1. NaBiZn2F8 (Cmmm): DFT-r2SCAN E_form -2.61 eV atom⁻¹
2. LaAg2Zn10 (#69): DFT-r2SCAN Drude plasma energy ħΩ_p 4.90 eV, root-mean-square Fermi velocity 6.66 ×10⁵ m/s, ρ0 × λ 15.1 ×10⁻¹⁶ Ω m², minimum plasma frequency 4.29 eV, maximum plasma frequency 5.70 eV, resistivity scaling figure of merit ρλ for the best axis 12.7 ×10⁻¹⁶ Ω m²
3. Cm2(CN2)NCl (Cmmm): DFT-HSE06 calculated E_gap 2.58 eV
4. YMg2Ni9 (#166): DFT-r2SCAN NN Ni–Ni separation 2.38 Å, NN Mg–Ni separation 2.78 Å, NN Y–Ni separation 2.78 Å
5. Sc2Re3Si4 (#92): DFT-r2SCAN mean Bader effective charge QB of Sc 1.55 e, mean Bader effective charge QB of Re -0.77 e, mean Bader effective charge QB of Si -0.20 e
6. ordered Hf1.5Zr1.5Al (#155): DFT-r2SCAN Zr atomic magnetic moment μ(Zr) 0.06 Bohr magnetons
7. BaCu2Ga3 (P6/mmm): DFT-r2SCAN imaginary part of the interband dielectric function at 3 eV 9.8, imaginary part of the interband dielectric function at 5 eV 6.8
8. ordered MoAs1.5P0.5 (#8): DFT-r2SCAN CIELAB lightness L* 74, CIELAB a* 0.00, b* value -2, chroma C* 2
9. ScTi3Ru4 (#47): DFT-r2SCAN stiffness matrix element C11 407 GPa, stiffness matrix element C12 107 GPa, stiffness matrix element C13 112 GPa, stiffness matrix element C22 340 GPa, stiffness matrix element C23 174 GPa, stiffness matrix element C33 340 GPa
10. SrGa2Se4 (I422): DFT-HSE06 calculated E_gap 2.75 eV
11. SrAlSn3 (#12): DFT-r2SCAN electronic density of states N(EF) with SO coupling 0.37 per eV per atom
12. NiPtCuSn (Pmmm): DFT-r2SCAN Vzz(Ni) -4.22 ×10²¹ V/m², EFG asymmetry (Ni) 0.15, absolute value of the nuclear quadrupole coupling constant of nickel 16.5 MHz, Ni NQR frequency ν_NQR (highest line) 8.29 MHz, Vzz(Cu) -4.97 ×10²¹ V/m², EFG asymmetry (Cu) 0.39
13. TaV2N (C2/m): DFT-r2SCAN Vzz(Ta) -6.29 ×10²¹ V/m², EFG asymmetry (Ta) 0.75, absolute value of the nuclear quadrupole coupling constant of tantalum 482 MHz, Ta NQR frequency ν_NQR (highest line) 97.1 MHz, Vzz(V) -2.79 ×10²¹ V/m², EFG asymmetry (V) 0.45
14. Pd2ZnAl6 (#12): DFT-r2SCAN mean Pd Bader volume 23.4 Å³, mean Zn Bader volume 15.8 Å³, mean Al Bader volume 12.1 Å³
15. SrGa2 (#74): DFT-r2SCAN Sr 4d PDOS at EF (states/eV/Sr atom) 0.12, Ga 4s PDOS at EF (states/eV/Ga atom) 0.031, Ga 4p PDOS at EF (states/eV/Ga atom) 0.13
16. ScHf2Cu4Si4 (#71): DFT-r2SCAN ε1 at 633 nm 9.3, optical dielectric constant (imaginary part, 633 nm) 22